First-principles data

PBEsol gives a neutral Li interstitial in GeS$_{2}$-II (30-atom cell, Ge-rich) a defect formation energy of -0.79 eV.

AM05 gives Mg$_{2}$Sc(10$\bar{1}$0) surface in P6$_{3}$/mmc (11.1 Å film) (remark: doubtful: it includes the strain energy of another functional's geometry) a surface energy σ of 1.01 J/m².

LAK gives LuOF(0001) surface in R$\bar{3}$m (12.4 Å film) (remark: doubtful: it includes the strain energy of another functional's geometry) a surface energy σ of 1.15 J/m².

AM05 gives Ag replacing Cu in L10 AuCu (25% Ag) a mean density of states in a window of roughly ±0.4 eV centred on E$_{F}$ of 0.279 states/eV per atom.

PBEsol predicts that diamond cubic Si(001) surface (6.8 Å film, hydrogen-capped) has a γ (relative to bulk and molecular H$_{2}$) of 0.486 J/m².

MACE-MPA-0 (machine-learned potential) predicts that AgCuAl$_{3}$(11$\bar{2}$0) surface in P3m1 (6.3 Å film) has a surface energy σ of 0.83 J/m².

vdW-DF-cx predicts that S substituting for C in Ta4CN in P-3m1 (1 in 4) (remark: doubtful: it includes the strain energy of another functional's geometry) has a substitution energy E$_{sub}$ of 1.95 eV.

PBEsol gives LaSi$_{2}$NbO$_{8}$(100) surface in I$\bar{4}$m2 (3.4 Å film) a surface energy σ of 0.82 J/m².

r2SCAN gives ilmenite-type MgSnO$_{3}$(0001) surface in R$\bar{3}$ (18.6 Å film) a conduction band minimum below the vacuum level of 2.57 eV.

RPBE predicts that neutral Ge on the N site (site 6 of 8) in GeSi$_{5}$N$_{8}$ in Pm (28-atom cell, from the pure elements) (remark: doubtful: it includes the strain energy of another functional's geometry) has a defect formation energy of 7.71 eV.

PBEsol predicts that a neutral Mo-site vacancy (site 1 of 2) in TaMo$_{3}$N$_{4}$ in P$\bar{6}$m2 (32-atom cell, from the pure elements) has a defect formation energy of 1.84 eV.

PBE gives Sc$_{3}$Hf$_{2}$ZrFeTe$_{2}$ in Amm2 a mean density of states in a window of roughly ±0.4 eV centred on E$_{F}$ of 0.977 states/eV per atom, a spin polarization P close to the Fermi level of -2.57 % and an enthalpy of mixing ΔH$_{mix}$ from the Amm2 end members Sc$_{3}$Zr$_{3}$FeTe$_{2}$ and Sc$_{3}$Hf$_{3}$FeTe$_{2}$ of -15.31 meV atom⁻¹.

PBE gives Zn replacing Al (next to 4 Al, 2 Cu and 6 Ti) in Ti$_{2}$CuAl$_{3}$ in Cm (8.33% Zn) a lattice parameter along the a axis of 9.060 angstrom, a b lattice parameter of 3.851 angstrom, a c of 5.628 angstrom, an average nearest-neighbor distance at the 12-coordinate dopant site of 2.793 angstrom and a volumetric strain based on volume per atom of -0.233 %.

r²SCAN+rVV10 gives RuCuAl$_{4}$ in I422 a mean density of states in a window of roughly ±0.4 eV centred on E$_{F}$ of 0.457 states/eV per atom.

PBEsol gives a two-dimensional crystal of MoWP2Br2 (remark: doubtful) a conduction band minimum below the vacuum level of 3.08 eV.

LDA predicts that a neutral Cd vacancy in CdZn5 in P-6m2 (24-atom cell) has a mean density of states in a window of roughly ±0.4 eV centred on E$_{F}$ of 0.266 states/eV per atom.

MACE-MPA-0 (machine-learned potential) predicts that CaSiO$_{3}$ in R$\bar{3}$c has a formation energy per atom of -2.88 eV atom⁻¹. Experimentally, CaSiO3 (pseudo-wollastonite) has a formation enthalpy of -377.4 kcal/mol, or -3.273 eV/atom.

LAK predicts that the (11-20) surface of CuPt-ordered InAlP2 in R3m (4.1 Å film) has a calculated minimum direct band gap of 2.644 eV. In experiments on Al0.5In0.5P (alloy, F-43m), the smallest direct gap is 2.61 eV (film, 6e+17 carriers per cm³, p-type cladding layer in laser structure, photoreflectance).

PBEsol gives the (110) surface of ZrCd2 in I4/mmm (11.0 Å film) a mean distance to the closest neighbouring atom of 3.001 angstrom, a slab thickness between the outermost nuclei of 8.874 angstrom and a separation of the closest pair of atoms of 2.971 angstrom.

LDA predicts that In replacing Ba in Ba$_{2}$ZrSnO$_{6}$ in P4/mmm (12.5% In) has a total spin magnetic moment of the cell of 1 μ_B.

MACE-MPA-0+D3(BJ) (machine-learned potential) gives InAlSSe in Pm a bulk modulus of 32 GPa.

PET-MAD-S 1.6 (machine-learned potential) predicts that ScAl2P3 in P-6m2 has a mean atomic volume of 17.2 Å³ per atom.

r²SCAN+D3(BJ) predicts that the (010) surface of Cd4SeTe3 in Cm (11.5 Å film) (remark: doubtful: it includes the strain energy of another functional's geometry) has a surface energy σ of 0.34 J/m².

rev-vdW-DF2 gives neutral Nb on the W site (site 2 of 2) in NbW$_{2}$MoS$_{8}$ in P3m1 (36-atom cell, from the pure elements) (remark: doubtful: it includes the strain energy of another functional's geometry) a defect formation energy of -0.61 eV.

rSCAN gives TiTaSi$_{4}$ in P2$_{1}$/m a mean density of states in a window of roughly ±0.4 eV centred on E$_{F}$ of 0.392 states/eV per atom.

PBEsol gives the (010) surface of FeB-type LaSi in Pnma (5.9 Å film) a mean density of states in a window of roughly ±0.2 eV centred on E$_{F}$ of 1.075 states/eV per atom.

PBEsol predicts that ZrMo$_{2}$N$_{3}$(010) surface in Cmc2$_{1}$ (15.0 Å film) has a mean density of states in a window of roughly ±0.2 eV centred on E$_{F}$ of 0.447 states/eV per atom.

PBEsol+D3(BJ) predicts that the (11-20) surface of CdZnTe2 in R3m (9.0 Å film) (remark: doubtful: it includes the strain energy of another functional's geometry) has a surface energy σ of 0.47 J/m².

MACE-MPA-0 (machine-learned potential) gives ZrTiMoN3 in Pm an isotropic shear modulus μ (Hill approximation) of 101.5 GPa, a Hill-averaged Young's modulus of 267.8 GPa, a Poisson's ratio from the Hill-averaged bulk and shear moduli of 0.319, a polycrystalline longitudinal sound velocity of 7.337 km/s, a S-wave velocity of the polycrystalline material of 3.780 km/s and a Debye temperature derived from elastic moduli of 570.1 K.

SevenNet-0 (machine-learned potential) predicts that Mg$_{2}$Zn$_{2}$SiGeO$_{8}$ in Imm2 has a mean atomic volume of 10.2 Å³ per atom.

PBE+SOC gives Sn$_{3}$STe$_{2}$ in P$\bar{3}$m1 a calculated energy gap between occupied and unoccupied states of 0.057 eV.

LDA predicts that the (110) surface of RhSb3 in Im-3 (16.3 Å film) has a surface energy σ of 1.22 J/m².